Computed values

single Re atom on freestanding 1H-WSe2 monolayer with an Se divacancy formed by removing the top and bottom Se atoms of one column / r2SCAN+rVV10 (remark: this method missed its lab check) / E_f at the lowest-energy site (μ_Re = bulk Re): 3.39 eV / transition-state energy for passing through the sheet, relative to bulk Re: 4.72 eV / most favourable site energy, adatom on the perfect sheet taken as zero: -3.74 eV / transition-state energy for passing through the sheet, relative to an adatom on the pristine sheet: -2.42 eV
alpha-quartz GeO2 (P3121), interstitial Mo / r2SCAN with HSE06 band edges (remark: a lower state may be missing; an unsure finite-size correction) / zero-phonon energy for hole capture at a centre of charge +2: 2.95 eV / relaxation energy for hole capture in charge state +2: 2.50 eV / average phonon energy for hole capture in charge state +2: 32 meV / classical activation barrier to radiationless hole capture at a centre of charge +2: 0.02 eV
gas-phase reaction HfCpCl3 + Si(NH2)(OSiH3)3 → Hf(NHSi(OSiH3)3)Cl3 + CpH, second reactant: a molecular model of an amino group on oxide; surface modeled: silicon oxynitride / r2SCAN-D4//ωB97X-D3(BJ) (remark: not checked against measurements; the new group bends back onto the metal, which a surface may not allow) / ΔrH(298 K): 44.9 kJ/mol
amorphous InGaZnO4 cooled from the melt at 270 K/ps, Ga atom (bonded to 5 O at 1.90 to 2.00 Å), pristine, quenched model 8 / r2SCAN with semicore states (remark: such values missed their lab check; a learned potential made the glass) / ⁷¹Ga NMR quadrupolar coupling parameter C_Q: 17.8 MHz
clean (100) surface of TiN, reaction MoO2Cl2 → MoO2Cl2* (between the inhibitors) at a full inhibitor layer of 1-hexyne (bound by BuCCH → C6H9* + ½ H2; 5.6 per nm²), less one molecule per cell,, supercell area 1.78 nm², p_gas = 10 Pa / transition-state theory on r2SCAN+rVV10 (remark: not checked against measurements; from a constrained structure, not a true saddle; the top may be a constrained point on the way into the layer; with estimated vibrations) / log10 of the site-normalised net rate (s⁻¹) at 250 °C, parallel reactions not considered: 2.3 / log10 of the site-normalised net rate (s⁻¹) at 400 °C, parallel reactions not considered: 1.7 / log10 of the site-normalised net rate (s⁻¹) at 550 °C, parallel reactions not considered: 1.4
AlB2 (P6/mmm), DFT-r2SCAN optimised crystal structure / r²SCAN / Fermi velocity averaged over the Fermi surface: 15.8 ×10⁵ m/s
Ru(cyclo[C(CH(CH2)(CH3))CHCHC(CH3)CHCH])(chd) adsorbed on Ru(10-15), chd: 1,3-cyclohexadiene / RPBE//rev-vdW-DF2 (remark: the same calculation in rev-vdW-DF2 missed its lab check) / formation energy (reference species: Ru(s), CH4(g), H2(g)): 17.10 eV
a-InGaZnO (In:Ga:Zn = 10:1:1), O atom (bonded to 2 In and 1 Ga; 3.88 Å from the defect) at an O vacancy holding two H (charge 0; as two H on metals; the missing O was bonded to 3 In; nearest metals In at 1.7 Å, In at 2.3 Å, In at 2.3 Å, In at 3.1 Å and In at 3.6 Å) / HSE06 on r2SCAN geometries (remark: such values missed their lab check; a learned potential made the glass) / ¹⁷O quadrupole coupling constant (C_Q): 6.10 MHz